Computed values

With r2SCAN, we obtain for L21 Co2FeAl (-3.6% axial strain along [001] at fixed cross-section) a mean distance to the nearest neighbour of 2.421 Å, a shortest distance from Al to its first shell of neighbours of 2.421 Å and a longest distance from Al to its first shell of neighbours of 2.421 Å.

Calculations on hexagonal BCl3 (space group P63/m, No. 176) (1 GPa) with HSE06+D3 (remark: without LO-TO splitting) yield a highest zone-center phonon frequency of 954 cm⁻¹.

Calculations on tetragonal HfZrN2O (space group I4mm, No. 107) (9 GPa) with HSE06 yield a calculated smallest direct gap of 3.294 eV.

With SCAN, we obtain for tetragonal CdZnGaAl2 (space group I4mm, No. 107) a density of states within about 0.2 eV of the Fermi level of 0.228 states/eV per atom.

With HSE06, we obtain for monoclinic Mg2La2Au2Si3Ge (space group C2, No. 5) a density of states within about 0.2 eV of the Fermi level of 0.295 states/eV per atom.

Calculations on trigonal W2CuCS2 (space group P3m1, No. 156) with HSE12s yield a density of states within about 0.2 eV of the Fermi level of 0.403 states/eV per atom.

With SevenNet-l3i5 (machine-learned potential), we obtain for tetragonal YNi2Zn4 (space group I4/mmm, No. 139) a formation energy of -0.33 eV per atom.

Calculations on tetragonal K2NaLiTe2 (space group P-4m2, No. 115) with r2SCAN yield a formation energy of -1.22 eV per atom.

Calculations on orthorhombic BaSc2Zn2 (space group Cmmm, No. 65) with r2SCAN yield a lowest optical phonon at the zone centre (negative if imaginary) of -42.39 cm⁻¹.

With HSE06+D3, we obtain for tetragonal SiBr4 (space group I-42m, No. 121) (2 GPa) a lowest optical phonon at the zone centre (negative if imaginary) of 52.93 cm⁻¹.

With r2SCAN+SOC, we obtain for monoclinic BeSn2ZnTe4 (space group C2/m, No. 12) a calculated band gap of 0.00 eV.

Calculations on AgTi4SnC2 (space group P-6m2) with PBEsol yield a volume of 14.1 Å³ per atom.

Calculations on CsNbCl6 (space group R-3) with PBEsol (remark: doubtful: two programs disagree under PBEsol) yield a hole mass (harmonic mean over directions) of 2.317 m_e, a longitudinal speed of sound in a polycrystal of 2.385 km/s, a transverse speed of sound in a polycrystal of 1.330 km/s and an elastic Debye temperature of 144.6 K.

Calculations on triclinic InPS3Se (space group P1, No. 1) (-1.5% uniaxial deformation along [001]) with r2SCAN yield a longest distance from S to its first shell of neighbours of 2.051 Å and a mean transverse strain of 0.468 %.

Calculations on tetragonal Cs2TlVSe4 (space group I-42m, No. 121) (2 GPa) with mBEEF yield a volume of 34.1 Å³ per atom.

Calculations on Ti6CSb (space group R-3) with MACE-MPA-0 (machine-learned potential) yield a shear modulus (Hill average) of 57.77 GPa, a Young's modulus (Hill average) of 150.5 GPa, an elastic constant C11 of 215.1 GPa, an elastic constant C12 of 88.24 GPa, an elastic constant C13 of 79.31 GPa and an elastic constant C33 of 222.0 GPa.

Calculations on tetragonal K2MoF5 (space group P4/mmm, No. 123) with PBEsol (remark: not the ground state) yield an elastic constant C11 of 31.86 GPa, an elastic constant C12 of 7.36 GPa, an elastic constant C13 of 5.99 GPa, an elastic constant C33 of 152.2 GPa and an elastic constant C44 of -6.09 GPa.

With HSE06, we obtain for Ta4TiC2N3 (space group P3m1) a formation energy of -0.92 eV per atom.

Calculations on rhombohedral C5Sb4 (space group R3c, No. 161) with r2SCAN+D3(BJ) yield a lowest optical phonon at the zone centre (negative if imaginary) of -353.9 cm⁻¹.

Calculations on tetragonal CdSiN2 (space group I-42d, No. 122) (8 GPa) with r2SCAN yield a lowest optical phonon at the zone centre (negative if imaginary) of 133.0 cm⁻¹, a mean lattice thermal conductivity at 300 K of 30.67 W/(m K), a lattice thermal conductivity across the c axis at 300 K of 31.95 W/(m K), a lattice thermal conductivity along the c axis at 300 K of 28.13 W/(m K) and a mean lattice thermal conductivity at 300 K with a single isotope of each element of 32.97 W/(m K).

With rev-vdW-DF2, we obtain for tetragonal La2Rh4NiPdB2 (space group I4/mmm, No. 139) a calculated band gap of 0.00 eV.

Calculations on cubic Mo3Rh (space group Pm-3n, No. 223) with HSE06 yield a formation energy of 0.06 eV per atom.

With PBEsol, we obtain for SrMg2Si2 (space group I4/mmm) an elastic constant C33 of 107.1 GPa, an elastic constant C44 of 38.84 GPa, a Drude plasma energy (mean over directions) of 3.176 eV, a Drude plasma energy (in the basal plane) of 3.108 eV, a Drude plasma energy (along c) of 3.308 eV and a resistivity times mean free path, ρλ (in the basal plane) of 29.84 10⁻¹⁶ Ω m².

Calculations on Cu2CoHfSe4 (space group I-42m) with sX-LDA yield a largest spin moment on one atom of 2.749 μB.